At the DFT-r2SCAN level, Mn2FeAl (F-43m) (remark: doubtful: the result may have an error that comes from the set-up or the analysis) shows a minimum optical phonon frequency ω_min at the Γ point (imaginary modes negative) of 30.00 cm⁻¹.

At the DFT (LDA) level, wurtzite-kesterite Ag2ZnSiS4 (-3% strain applied along the [001] axis) shows an E_strain of 2.950 meV per atom and a longitudinal stress in uniaxial tension (+) or compression (−) of -1.511 GPa.

At the DFT-r2SCAN level, Ca2MgSbBi (Cmc21) shows a ΔHf of -0.99 eV/atom.

At the DFT-HSE06 level, Al3N2P (Imm2) shows a computed minimum direct energy gap of 0.469 eV.

At the SevenNet-l3i5 (machine-learned potential) level, PdAuIn2 (P4/mmm) (at 15 GPa) (remark: doubtful: it relaxed to a cell whose proportions differ from the given one's by over 8%; without LO-TO splitting) shows an ω_max(Γ) of 158 cm⁻¹.

At the MACE-MPA-0+D3(BJ) (machine-learned potential) level, SrOCl (C2/m) (remark: without LO-TO splitting) shows an ω_max(Γ) of 898 cm⁻¹.

At the DFT-r2SCAN level, trinickel silicide (I4/mmm) shows a density of 8.117 g/cm³, an average nearest-neighbour interatomic distance of 2.429 Å, a unit-cell parameter a of 3.548 Å, a c-axis length of 6.637 Å and a shortest Ni nearest-neighbor distance of 2.429 Å. When Ni3Si (Pm-3m) is measured, the density is 7.91 g/cm³ (X-ray).

At the DFT-r2SCAN level, CaLaCu2As2 (P-3m1) shows a cell volume per atom of 20.7 Å^3/atom.

According to DFT-r2SCAN, CaMg5P4 (P-3m1) (remark: without LO-TO splitting) has an ω_max(Γ) of 357 cm⁻¹.

At the r2SCAN+rVV10 level, RuNiAgAl2 (I4mm) (+2.25% biaxial strain parallel to (001)) shows a cell volume per atom of 13.8 Å^3/atom.

At the DFT-r2SCAN level, AgBiF4 (I41/amd) (+2.4% biaxial strain in the (001) plane) shows a minimum optical phonon frequency ω_min at the Γ point (imaginary modes negative) of 34.68 cm⁻¹.

At the DFT-PBEsol level, Li2HgSiS3Se (Cm) shows a compression modulus of 43 GPa.

At the DFT-PBEsol level, BaPdH6 (R-3m) shows a static k value of 13.3.

At the optB88-vdW level, MgRuGa (I4mm) shows a DOS within ~0.2 eV of EF of 0.468 states/eV per atom and a Fermi velocity averaged over the Fermi surface of 4.248 10⁵ m/s.

At the OFR2 level, Rb2LiIrI6 (P-3m1) (at 2 GPa) shows a cell volume per atom of 32.6 Å^3/atom.

At the DFT-PBEsol level, RhPt2Zn (I-4m2) shows a minimum optical phonon frequency ω_min at the Γ point (imaginary modes negative) of 82.68 cm⁻¹, a basal-plane resistivity due to electron-phonon scattering at 300 K of 44.93 μΩ cm, a phonon resistivity ρph parallel to c at T = 300 K of 78.85 μΩ cm, a λep of 0.841 and an electronic mean free path ℓ at 300 K of 2.545 nm.